- MnFeO4B(010) slab (space group Pnma), terminated by MnFeO4B over MnFeO4B: r2SCAN+U depth of empty surface states below the conduction band minimum 0.45 eV, scalar surface stress ½ Tr f (positive if tensile) 2.1 N/m
- triclinic CuWO4 (space group P-1), (001) surface, ending in O over CuO: DFT-r2SCAN depth of empty surface states below the conduction band minimum 0.27 eV, scalar surface stress ½ Tr f (positive if tensile) 1.3 N/m
- CrSbSe3 (chromium antimony triselenide) (space group Pnma), (101) facet, terminated by Sb over a half layer of Se and Se: r2SCAN+rVV10 depth of empty surface states below the conduction band minimum 0.46 eV, scalar surface stress ½ Tr f (positive if tensile) 0.3 N/m
- anti-bixbyite triberyllium dinitride(111) slab, terminated by 3 Be over 3 Be and 6 Be: DFT-r2SCAN depth of empty surface states below the conduction band minimum 0.37 eV, scalar surface stress ½ Tr f (positive if tensile) 1.8 N/m